| Crystal | Space group | Case | Theory | Computed E_g^dir [eV] | experiment |
|---|---|---|---|---|---|
| KTl₂AsO₄ | I4̄2m | - | PBE+D3(BJ) | 0.904 | - |
| SnGeS₂Se₂ | - | atomically thin sheet | HSE06 hybrid DFT | 1.147 | - |
| Ge₇Si₃ | R3m | +1.5% axial strain in the [0001] direction | GFN1-xTB (tight binding) | 0.568 | - |
| Mg2AsI | R3m | +3% uniaxial strain along [11-20], other dimensions held | HSE06@PBE | 1.376 | - |
| BeZnS₂ | P3m1 | - | PBE+D3(BJ) | 3.225 | - |
| In₅GaS₆ | - | atomically thin sheet | DFT-LDA | 2.074 | - |
| beta-carborundum | - | -3% axial strain in the [110] direction | HSE06@PBE | 5.425 | unstrained SiC (3C, F-43m): smallest direct gap = 6.0 eV (298 K) |
| BaSrSnZrO₆ | Pmmm | - | HSE06@PBE | 5.561 | - |